DFT results

| crystal | system | theory | remark | net spin on the atom (in its Voronoi cell) [electrons] | net d spin on the atom (in its PAW sphere) [electrons] |
|---|---|---|---|---|---|
| ferroelectric orthorhombic HfO2 | N_O–Ta_Hf, charge +1, spin 1/2, on the O site with 3 Hf at a mean 2.10 Å, about C1 symmetry, nucleus: Hf with 6 O at 2.03 to 2.24 Å and 1 N at 2.26 Å, 2.26 Å from the atom with the most spin | hybrid DFT (HSE06) | the electron may be partly the host's own | -0.006 | -0.007 |